When the Ge_Se defect in α-arsenic triselenide (on the 4e site with 2 As neighbours at a mean 2.43 Å) is calculated with HSE06, the minimum Ge–Se interatomic distance in charge state +2 is 2.57 angstrom, the off-center displacement of Ge (charge state +2) is 1.90 angstrom, the minimum Ge–As interatomic distance in charge state 0 is 2.46 angstrom, the off-center displacement of Ge (charge state 0) is 0.60 angstrom, the minimum Ge–As interatomic distance in charge state -1 is 2.49 angstrom and the off-center displacement of Ge (charge state -1) is 0.21 angstrom.
We ran r2SCAN+rVV10 on the Ge_W defect in 2H-tungsten diselenide and found that its minimum Ge–Se interatomic distance in charge state -1 is 2.46 angstrom and its off-center displacement of Ge (charge state -1) is 0.63 angstrom.